Calculated properties

Calculations on a neutral Al vacancy (site 4 of 6) in NiAgCu2Al6 [Cm] (30-atom cell) with HSE06 hybrid DFT yield a N(E) within ~0.4 eV of EF of 0.183 states/eV per atom. Calculations on a neutral Ga-on-In antisite in MgInGaTe4 [I-4] (35-atom cell) with DFT-LDA yield a calculated largest Eg near the Fermi energy of 1.190 eV and a calculated E_LUMO − E_HOMO of 1.190 eV. With HSE06 hybrid DFT, we obtain for a Ru6NbTi5(001) slab [Immm, orthorhombic] (slab thickness = 19.5 Å) (remark: doubtful: it includes the strain energy of another functional's geometry) a specific surface energy of 2.81 J/m2. Calculations on Ta3SrO6 [R3m, rhombohedral] with r2SCAN meta-GGA yield a N(E) within ~0.4 eV of EF of 0.387 states/eV per atom.